First-principles data

LiRu<sub>3</sub>C (#221) (constrained to the LiFe<sub>3</sub>C lattice) was studied in PBEsol+SOC, where its electronic DOS in a window of about ±0.2 eV centered on the Fermi energy equals 0.966 states/eV per atom.